Computed values

Crystal, Symmetry, Case, Theory, Remark, Work function Φ [eV]
NiPtO3(11-20), "R-3, #148", slab thickness = 7.7 Å, r2SCAN meta-GGA, not the ground state, 6.54
TiTaMo3(100), "Fmm2, #42", slab thickness = 9.5 Å, vdW-DF, -, 3.22